DFT results

Crystal & System & Functional & Remark & Result \\
\hline
Al(CH$_3$)$_2$Cl* + NiCl$_2$* → Al(CH$_3$)$_2$Cl$_2$* + NiCl* on Ni$_2$Al$_3$(10$\bar{1}$1) (Al termination) & - & rev-vdW-DF2 & a lower path, on which other bonds change too, may exist & Ni-Cl distance in the transition state (breaking bond) 3.07 Å; Al-Cl distance in the transition state (forming bond) 3.38 Å; magnitude of the transition state's imaginary frequency (rigid slab) 55 cm-1; net Bader charge on the adsorbate in the transition state -3.11 e; zero-point correction to the forward barrier 0.01 eV \\
decomposition of NiCl$_2$* to NiCl* + Cl* over Ni/Si-terminated NiSi(111) in the presence of coadsorbed CH$_3$ (5.2 nm⁻²) & 1.16 nm² cell & rev-vdW-DF2 & the barrier may be too high, as the path starts above the reactants' lowest state; the layer rearranges into a higher form than its reference, and a lower one may exist & Ni-Cl distance in the transition state (breaking bond) 3.15 Å; magnitude of the transition state's imaginary frequency (rigid slab) 71 cm-1; net Bader charge on the adsorbate in the transition state -1.30 e; zero-point correction to the forward barrier -0.01 eV \\